- PbZrO3 (PZO) (#55): SevenNet-0 (machine-learned potential) E_f -2.47 eV per atom